DFT results

With PBE, we obtain for PbCaNb2O6 (space group P4/mmm) (remark: doubtful: it includes the strain energy of another functional's geometry) an E_form of -2.33 eV/atom.
Calculations on GeAl₂ (space group P3̄m1, trigonal) with PET-MAD-S 1.6 (machine-learned potential) yield an E_form of 0.20 eV/atom.
Calculations on ordered Ta₀.₅Nb₀.₅P (space group Imm2, orthorhombic) with LDA yield an E_form of -1.07 eV/atom.
Calculations on osmium monosilicide (OsSi) (space group P6₃/mmc, hexagonal) (started as wurtzite) with PET-OMAD-S (machine-learned potential) yield an E_form of 0.47 eV/atom. Measurements on OsSi (P213) find a formation enthalpy of -65.2 kJ/mol (298 K).